Compound; Space group; System; Method; Remark; Electron effective mass [mₑ]; experiment
monoclinic Ge₂SnN₄; Cc; -; DFT-PBE; -; 0.13; -
SnSiC2; I-42d; -; rev-vdW-DF2; -; 0.28; -
tetragonal Sr₂ScVO₆; I4/m; -; LAK; doubtful; 1.08; -
monoclinic In₅GaSe₆; Cm; -; r²SCAN+D3(BJ); -; 0.12; -
beta-GaSe; P6₃/mmc; -; DFT (LDA); -; 0.10; electron mass 0.5 m_e (hexagonal, in the basal plane)
cubic ordered CsBr₀.₂₅Cl₀.₇₅; Im3̄m; -; revPBE; -; 0.37; -
1T-SnSe₂; -; -; PBE+D3(BJ); -; 0.26; electron mass 0.4 m_e (trigonal)
orthorhombic ordered ZnS₀.₈Se₀.₂; Imm2; -; DFT (r2SCAN); -; 0.18; -
2H-WSSe; P63mc; sheet, 2 layers; r²SCAN+D3(BJ); -; 0.33; -
monoclinic Al₂InGa₃N₆; C2/m; -; r²SCAN+D3(BJ); doubtful; 0.30; -
orthorhombic GeS; Pnma; 2D form, 4 monolayers; DFT (r2SCAN); -; 1.61; -
LiCuAl10O16; P2/m; -; PBE+U; -; 0.38; -
orthorhombic TiV₂WO₁₀; Pmn2₁; -; DFT-PBEsol; doubtful; 1.51; -
monoclinic InGa₃Al₂As₆; Pm; -; PBE+D3; -; 0.05; -
rhombohedral Mg₂SiGeO₆; R3; -; r²SCAN+rVV10; -; 0.41; -
3R-WS₂; R3m; -; GLLB-SC; doubtful; 0.58; -